Computed values

| formula | symmetry | case | method | remark | result |
|---|---|---|---|---|---|
| cubic C18 Mn13 Y10 | I-43m, No. 217 | - | r²SCAN | - | formation energy -0.35 eV/atom |
| orthorhombic Ba1 O3 Pd1 Sr1 | Imm2, No. 44 | - | r²SCAN | - | electronic permittivity 5.39; ionic permittivity 11.4; refractive index 2.32; birefringence 0.412; reflectance below the gap 0.158; electronic polarisability 13.9 Å³ per formula unit |
| orthorhombic N3 Sr2 Ta1 | Cmc21, No. 36 | p-type conduction | r2SCAN + SOC | - | Seebeck coefficient at 900 K (doping 1e+18 per cm³) 827 μV/K; Seebeck coefficient at 900 K (doping 1e+19 per cm³) 629 μV/K; Seebeck coefficient at 900 K (doping 1e+20 per cm³) 431 μV/K; Seebeck coefficient at 900 K (doping 1e+21 per cm³) 236 μV/K |
| tetragonal ordered Mg0.25Zn0.75S | I-42m, No. 121 | - | r²SCAN | - | powder d 5.79 pm/V; largest d with pump and harmonic polarised alike 7.91 pm/V; Miller ratio 0.094 pm/V |
| triclinic Bi4 O11 V2 | P-1, No. 2 | CB electrons | r2SCAN + SOC | - | Seebeck coefficient at 600 K (doping 1e+18 per cm³) -677 μV/K; Seebeck coefficient at 600 K (doping 1e+19 per cm³) -479 μV/K; Seebeck coefficient at 600 K (doping 1e+20 per cm³) -285 μV/K; Seebeck coefficient at 600 K (doping 1e+21 per cm³) -104 μV/K |
| tetragonal Ga1 Nb2 Rh2 Sb1 | I-42d, No. 122 | - | HSE06 + SOC | - | undoped Seebeck coefficient with scattering by density of states (600 K) -470 μV/K; undoped Seebeck coefficient with scattering by density of states (900 K) -361 μV/K |
| cadmium tin diphosphide chalcopyrite | - | p-type conduction | HSE06 + SOC | - | highest power factor over relaxation time (300 K) 12 ×10¹⁰ W/(m K² s); highest power factor over relaxation time (600 K) 38 ×10¹⁰ W/(m K² s); highest power factor over relaxation time (900 K) 68 ×10¹⁰ W/(m K² s) |
| K2HAsO4·6H2O | Cc | - | r²SCAN | signs depend on the cell's orientation | piezoelectric stress coefficient (e11) 0.12 C/m²; piezoelectric stress coefficient (e12) 0.00 C/m²; piezoelectric stress coefficient (e13) 0.09 C/m²; piezoelectric stress coefficient (e15) -0.03 C/m²; piezoelectric stress coefficient (e24) 0.09 C/m²; piezoelectric stress coefficient (e26) 0.01 C/m² |